* Ge5Sn in P1, Sb(Sn) center (site 2 of 2), 1 out of 6: HSE06 ΔE_sub 0.67 eV
* C15 TiCo2 in Fd-3m, Al substituting for Co, 1 in 16: PBEsol ΔE_sub -0.44 eV
* NaBa3Ta2O9 in P-3m1, N substituting for O (next to 2 Ta), 1 in 18: PBEsol ΔE_sub 4.71 eV
* RuSe8Ta3 in Cm, I(Se) center (site 2 of 4), 1 out of 16: r2SCAN+rVV10 ΔE_sub 0.10 eV
* CuAl2-type FeGe2, In(Fe) center, 1 out of 8: PBEsol ΔE_sub 2.50 eV
* Al3Cu2Sr in Cmcm, Ga(Al) center (7-fold site), 1 out of 12: PET-MAD-S 1.6 (machine-learned potential) ΔE_sub -0.14 eV
* BiCuSr in P6_3/mmc, Pd(Cu) center, 1 out of 8: vdW-DF2 ΔE_sub -0.59 eV
* Mo2ReS8Zr in Pmm2, Bi(Mo) center (site 2 of 2), 1 out of 4: LDA (remark: doubtful: it includes the strain energy of another functional's geometry) ΔE_sub 4.40 eV
* Pt2Ge in P31m, Rh substituting for Ge (site 1 of 2), 1 in 9: HSE06 ΔE_sub 3.28 eV
* scheelite-type ScVO4 in I41/a, Pt substituting for V, 1 in 4: HSE06 ΔE_sub 9.20 eV
* Mg3N2 in Ia-3, Na(Mg) center, 1 out of 24: r²SCAN ΔE_sub 3.36 eV
* FeLaSi2 in Cmcm, As(Si) center (5-fold site), 1 out of 16: HSE06 (remark: doubtful: it includes the strain energy of another functional's geometry) ΔE_sub -0.26 eV
* AlV3 in Pm-3n, Mo(Al) center, 1 out of 8: BEEF-vdW (remark: doubtful: it includes the strain energy of another functional's geometry) ΔE_sub 0.18 eV
* CN7Nb3Ti5 in Cm, Bi(Ti) center (site 3 of 4), 1 out of 10: PET-MAD-S 1.6 (machine-learned potential) ΔE_sub 8.05 eV
* RhSn2 in I4/mcm, In substituting for Sn, 1 in 16: HSE06 ΔE_sub -0.06 eV
* Mn2CoGa in F-43m, Cu substituting for Co, 1 in 8: PBEsol (remark: doubtful) ΔE_sub 0.82 eV